Holes in ErP in Fm-3m was studied in HSE, where its S at carrier concentration 1e+18 cm⁻³ and T = 300 K equals -6 μV/K, its S at carrier concentration 1e+19 cm⁻³ and T = 300 K equals -6 μV/K, its S at carrier concentration 1e+20 cm⁻³ and T = 300 K equals -5 μV/K and its S at carrier concentration 1e+21 cm⁻³ and T = 300 K equals 14 μV/K.
Electrons as charge carriers in Ga₂CaAs₂ in P6₃/mmc, #194 was studied in HSE06 + spin-orbit coupling, where its S at carrier concentration 1e+18 cm⁻³ and T = 300 K equals -398 μV/K, its S at carrier concentration 1e+19 cm⁻³ and T = 300 K equals -208 μV/K, its S at carrier concentration 1e+20 cm⁻³ and T = 300 K equals -75 μV/K and its S at carrier concentration 1e+21 cm⁻³ and T = 300 K equals -48 μV/K.
Electrons in MgHg2CdTe4 in I-42m was studied in HSE06 + spin-orbit coupling, where its S at carrier concentration 1e+18 cm⁻³ and T = 300 K equals -182 μV/K and its S at carrier concentration 1e+19 cm⁻³ and T = 300 K equals -58 μV/K.
Electrons as charge carriers in HZO in I4₁md, #109 was studied in HSE06 + spin-orbit coupling, where its S at carrier concentration 1e+18 cm⁻³ and T = 300 K equals -685 μV/K, its S at carrier concentration 1e+19 cm⁻³ and T = 300 K equals -488 μV/K, its S at carrier concentration 1e+20 cm⁻³ and T = 300 K equals -296 μV/K and its S at carrier concentration 1e+21 cm⁻³ and T = 300 K equals -130 μV/K.
Holes in Hg5Te4Se in R3m was studied in HSE06 + spin-orbit coupling, where its S at carrier concentration 1e+18 cm⁻³ and T = 300 K equals 24 μV/K, its S at carrier concentration 1e+19 cm⁻³ and T = 300 K equals 115 μV/K and its S at carrier concentration 1e+20 cm⁻³ and T = 300 K equals 63 μV/K.
Within HSE06 + spin-orbit coupling, electrons as charge carriers in arsenic triselenide in P-1, #2 is found to have a S at carrier concentration 1e+18 cm⁻³ and T = 300 K of -506 μV/K, a S at carrier concentration 1e+19 cm⁻³ and T = 300 K of -310 μV/K, a S at carrier concentration 1e+20 cm⁻³ and T = 300 K of -130 μV/K and a S at carrier concentration 1e+21 cm⁻³ and T = 300 K of -22 μV/K.
Holes in BaPtSi in P213 was studied in r²SCAN + spin-orbit coupling (remark: The undoped crystal's own electrons and holes change the coefficient by 10 μV/K or more up to 10²¹ per cm³ at 300 K, up to 10²¹ at 600 K and up to 10²¹ at 900 K, and the second set's often at heavier doping and lower temperature too. Those values hang on the overlap, and on giving electrons and holes the same relaxation time. HSE06 gives these bands no gap), where its S at carrier concentration 1e+18 cm⁻³ and T = 300 K equals 5 μV/K, its S at carrier concentration 1e+19 cm⁻³ and T = 300 K equals 5 μV/K, its S at carrier concentration 1e+20 cm⁻³ and T = 300 K equals 5 μV/K and its S at carrier concentration 1e+21 cm⁻³ and T = 300 K equals 5 μV/K.
Within HSE06 + spin-orbit coupling, mobile holes (h⁺) in SnCuSeF in P4/nmm, #129 is found to have a S at carrier concentration 1e+18 cm⁻³ and T = 300 K of 611 μV/K, a S at carrier concentration 1e+19 cm⁻³ and T = 300 K of 413 μV/K, a S at carrier concentration 1e+20 cm⁻³ and T = 300 K of 221 μV/K and a S at carrier concentration 1e+21 cm⁻³ and T = 300 K of 69 μV/K.
Within HSE06 + spin-orbit coupling, electrons as charge carriers in alpha-(UO₂)₂(C₂O₄)(OH)₂·2H₂O (remark: The electrons are so heavy that they may hop rather than move in bands, which the calculation assumes) is found to have a S at carrier concentration 1e+18 cm⁻³ and T = 300 K of -822 μV/K, a S at carrier concentration 1e+19 cm⁻³ and T = 300 K of -624 μV/K, a S at carrier concentration 1e+20 cm⁻³ and T = 300 K of -425 μV/K and a S at carrier concentration 1e+21 cm⁻³ and T = 300 K of -223 μV/K.
Mobile holes (h⁺) in TaInBaO₅ in C2/c, #15 was studied in HSE06 + spin-orbit coupling, where its S at carrier concentration 1e+18 cm⁻³ and T = 300 K equals 695 μV/K, its S at carrier concentration 1e+19 cm⁻³ and T = 300 K equals 496 μV/K, its S at carrier concentration 1e+20 cm⁻³ and T = 300 K equals 298 μV/K and its S at carrier concentration 1e+21 cm⁻³ and T = 300 K equals 109 μV/K.
Mobile holes (h⁺) in GaSr₃N₃ in P6₃/m, #176 was studied in r²SCAN + spin-orbit coupling (remark: The undoped crystal's own electrons and holes change the coefficient by 10 μV/K or more up to 10¹⁹ per cm³ at 900 K, and the second set's often at heavier doping and lower temperature too. Those values, of which some even have their sign reversed, hang on the gap, and on giving electrons and holes the same relaxation time. r2SCAN usually makes a gap too narrow. HSE06 gives these bands a gap of 1.43 eV), where its S at carrier concentration 1e+18 cm⁻³ and T = 300 K equals 702 μV/K, its S at carrier concentration 1e+19 cm⁻³ and T = 300 K equals 504 μV/K, its S at carrier concentration 1e+20 cm⁻³ and T = 300 K equals 308 μV/K and its S at carrier concentration 1e+21 cm⁻³ and T = 300 K equals 128 μV/K.
Within HSE06 + spin-orbit coupling, electrons as charge carriers in Ruddlesden–Popper SnCs₂I₂Cl₂ is found to have a S at carrier concentration 1e+18 cm⁻³ and T = 300 K of -431 μV/K, a S at carrier concentration 1e+19 cm⁻³ and T = 300 K of -234 μV/K and a S at carrier concentration 1e+20 cm⁻³ and T = 300 K of -64 μV/K.